TaCo6Al5 [Cmmm] was studied in r2SCAN meta-GGA, where its sizes of spin moments (with spin-orbit coupling, Co) equals 0.86 μB.
Pb4Ag3F12 [Im-3, #204] was studied in r2SCAN meta-GGA, where its sizes of spin moments (with spin-orbit coupling, Ag) equals 0.18 μB and its net spin moment (with spin-orbit coupling) equals 0.98 μB per formula unit.
UPb2Na3Se6 [C2/m, #12] was studied in r2SCAN+rVV10, where its sizes of spin moments (with spin-orbit coupling, U) equals 1.22 μB.
Within r2SCAN meta-GGA, CsK2NpO4 [C2/m] is found to have a sizes of spin moments (with spin-orbit coupling, Np) of 1.61 μB and a net spin moment (with spin-orbit coupling) of 1.90 μB per formula unit.